When a (010)-oriented surface of alumotantite (AlTaO<sub>4</sub>) (5.6 Å thick film) is calculated with GGA-PBEsol, the calculated smallest direct gap is 4.471 eV.